Simulation summary

tetragonal Ti$_{2}$MnFeRuCu [P4/mmm] | r2SCAN meta-GGA | volume 14 Å3/atom
MnCrO2 [I-42d] | r²SCAN+U | volume 12 Å3/atom
tetragonal Cu$_{4}$AuPO$_{4}$ [I$\bar{4}$] | r²SCAN+rVV10 | net spin moment 0.0 μB per atom
Ba2Fe3O6(O2) [C2] | r²SCAN+U | largest atom-resolved magnetic moment 3.70 Bohr magnetons | saturation magnetization 0.00 T | energy change from FM to the most stable non-FM ordering -283 meV per magnetic atom